Formula  Case  Theory  Bond length r(Sc–O) to the ligand's carboxyl group [angstrom]  Bond length between Sc and the ligand's alcohol OH [angstrom]  Length of the shortest Sc–OH₂ bond [angstrom]  Maximum Sc–O(water) bond length [angstrom]
aqueous-phase [Sc(C4H5O6)(H2O)6]2+  dodecahedral, singlet, ligand bound by 1 alcohol OH and 1 carboxyl O, protonated at alcohol O, carboxyl O and coordinated alcohol O; ligand, in any protonation state: L-tartrate  B3LYP-D4/C-PCM with no outer waters  2.103  2.270  2.221  2.319